r2SCAN + Landauer transport run on interstitial H at the Σ5 (310)[001] symmetric tilt grain boundary in θ-CuAl2, solute coverage 2.2 atoms/nm² (remark: this method missed its lab check on pure metals' clean boundaries; may include another fault beside the boundary; the solute hardly binds there; the solute's site lies off the boundary plane; may not be converged) finished: specific resistance added to the clean boundary's = 0.069 fΩ m², specific resistance = 0.571 fΩ m², mean electron reflection probability = 34.5 %, Landauer conductance per area = 0.6051 ×10¹⁵ S/m²
DD-PBE0 on HSE06 geometries run on beta-Ga2O3, magnesium-silicon pair (MgGa–SiGa), charge +1, spin 1/2, on the Ga site with 4 O at a mean 1.84 Å and the Ga site with 6 O at a mean 2.00 Å, about C1 symmetry, nucleus: Ga with 6 O at 1.94 to 2.09 Å, 2.09 Å from the atom with the most spin finished: quadrupole coupling eQVzz/h of ⁶⁹Ga = 20.0 MHz, net spin on the atom (in its Voronoi cell) = -0.006 electrons
RPBE on r2SCAN geometries run on Ti3SiC2 [P63/mmc], Rh migration by the vacancy mechanism, on Si's site, paired with a vacancy of Si (remark: not checked against measurements) finished: solute-vacancy binding energy (positive if they attract) = -0.01 eV
rev-vdW-DF2//r2SCAN+rVV10 run on a-Al2O3 with a surface fluorine concentration of 7.2 at./nm², etch step HBr(g) → Br (on 1 Al) + H (on 1 O), with the surface's O-Al and O-Al parted (HBr splitting its H-Br bond, starting over Al and O), lateral cell size: 1.11 nm² (remark: not checked against measurements; a surface atom is also pulled from its site; one patch of a glass that a learned potential made; the surface is metastable, as it has a lower form) finished: reaction energy (from the separated reactants to the product) = -1.10 eV
r2SCAN + T-matrix and Boltzmann transport run on zinc-blende AlP [F-43m], interstitial H, charge -1, no free-carrier scattering (remark: this method missed its lab check on dopants that give free carriers; the defect's scattering is probably a little low) finished: lattice thermal conductivity at 300 K (1e17 defects/cm³) = 105 W/(m K), lattice thermal conductivity at 300 K (1e18 defects/cm³) = 102 W/(m K), lattice thermal conductivity at 300 K (1e19 defects/cm³) = 85.2 W/(m K), lattice thermal conductivity at 300 K (1e20 defects/cm³) = 48.6 W/(m K), lattice thermal conductivity at 300 K (1e21 defects/cm³) = 17.8 W/(m K)
r2SCAN+rVV10 run on one Ni adatom at the A step of Ti(0001), the step with a square microfacet (remark: this method missed its lab check on barriers) finished: hopping barrier on the upper terrace = 0.109 eV, hopping barrier along the step's foot = 0.482 eV, barrier for descending the step by a hop, from its upper edge = 1.168 eV, Ehrlich-Schwoebel barrier by a hop (descent saddle less terrace saddle) = 1.031 eV, barrier for descending the step by exchange, from its upper edge = 0.247 eV, Ehrlich-Schwoebel barrier by exchange (descent saddle less terrace saddle) = 0.110 eV
r2SCAN run on non-crystalline In–Ga–Zn oxide with [In]:[Ga]:[Zn] = 1:2:1, O atom (bonded to 3 Ga at 1.86 to 1.89 Å), melt-quench model no. 5, without defects (remark: such values missed their lab check; a learned potential made the glass) finished: quadrupole coupling C_Q of ¹⁷O = 5.67 MHz, field-gradient asymmetry η = 0.38
r2SCAN+rVV10 run on CF2 on bare t-W2N(001) (β-Mo2N structure type), associative (non-dissociative) adsorption at 0.68 nm⁻² (remark: the surface is metastable, as it has a lower form; at best metastable, as a reacted form is lower in r2SCAN+rVV10) finished: deformation energy of the surface = 0.25 eV, deformation energy of the adsorbate = 0.04 eV, interaction energy of the deformed adsorbate and surface = -3.38 eV, nonlocal dispersion term of the adsorption energy = -0.18 eV, zero-point energy change on adsorption = 0.07 eV, highest harmonic wavenumber of the adsorbate = 1160 cm-1